Compound & Symmetry & System & Theory & Result \\
\hline
Na$_{6}$OTe$_{2}$ & Fm$\bar{3}$m & - & PBEsol & electron band mass 0.15 m₀ \\
MgHg2Zn3Se6 & P3m1 & - & r²SCAN+D4 & electron band mass 0.08 m₀ \\
MgTiIrAl & F-43m & +2.4% biaxial strain in the (001) plane & MACE-MPA-0 (machine-learned potential) & strain energy per atom 7.689 meV atom⁻¹; mean in-plane normal stress in the tension-positive convention 3.465 GPa \\
NOClF$_{4}$ & I4cm & under 1.5 GPa pressure & r²SCAN+D3(BJ) & wavenumber of the lowest-lying optical phonon at the Brillouin zone centre (negative if imaginary) 65.72 cm-1 \\